| Formula | Symmetry | Functional | Result |
|---|---|---|---|
| LiCmO2 | P21/c, monoclinic | r²SCAN | Cm-site μ_spin magnitude (incl. SO coupling) 6.19 μB |
| KTl2NpBr6 | P21/c, monoclinic | r2SCAN+rVV10 | size of the spin moment per neptunium atom with spin-orbit interaction included 3.62 μB; total spin moment (SOC included) 3.88 μB per formula unit |
| HfTi2Se4 | C2/m, monoclinic | r²SCAN | size of the spin moment per titanium atom with spin-orbit interaction included 0.88 μB |
| AuCu3-type UIr3 | - | r²SCAN | size of the spin moment per uranium atom with spin-orbit interaction included 0.42 μB; total spin moment (SOC included) 0.27 μB per formula unit |
| Li2Mg3NpS6 | C2/m, monoclinic | r²SCAN | size of the spin moment per neptunium atom with spin-orbit interaction included 2.77 μB |
| Sr2EuAmO6 | P21/c, monoclinic | r²SCAN | size of the spin moment per europium atom with spin-orbit interaction included 5.91 μB; size of the spin moment per americium atom with spin-orbit interaction included 3.76 μB; total spin moment (SOC included) 9.84 μB per formula unit |
| NpO2Cl | P21/m, monoclinic | r2SCAN+rVV10 | size of the spin moment per neptunium atom with spin-orbit interaction included 1.60 μB |
| Tl2CaCuCl6 | P4/mmm, tetragonal | r2SCAN+rVV10 | size of the spin moment per copper atom with spin-orbit interaction included 0.58 μB |